First-principles data

With r2SCAN meta-GGA, we obtain for YZrRe₂Os₂ (space group Cmc2₁) (face: (1 1 0)) a (110) surface energy (lowest-energy termination) of 1.96 J/m^2 and a Φ_(110) (most stable termination) of 3.07 eV.